Mg2HgS3 (space group Fdd2) by PBEsol => theoretical width of the largest electronic gap close to E$_{F}$ 1.714 eV, theoretical energy of the lowest unoccupied state relative to the highest occupied state 1.714 eV
HfCuTlS$_{3}$(110) slab (space group Cmcm, No. 63), 7.1 Å film by HSE06 => surface energy σ 0.44 J/m²
In$_{2}$NbTa$_{2}$S$_{6}$ (space group C2, No. 5) by vdW-DF2 => DOS within ~0.4 eV of E$_{F}$ 0.280 states/eV per atom
In$_{3}$MgSr (space group F222, No. 22) by HSE06 => average volume per atom 28.1 Å3/atom
CrSrBaO$_{4}$ (space group P2$_{1}$/m, No. 11) by HSE06 => average electron effective mass 1.08 m_e
Ba2P (space group Fd-3m), (110) surface, 11.6 Å film by LDA (remark: doubtful: it includes the strain energy of another functional's geometry) => surface energy σ 0.49 J/m²
Ta2CSeS (space group P2/m) by r2SCAN+D3(BJ) => heat of formation -1.03 eV/atom
half-Heusler NiZrGe(110) slab (space group F$\bar{4}$3m, No. 216), 6.2 Å film by r2SCAN => theoretical band gap E$_{g}$ 0.00 eV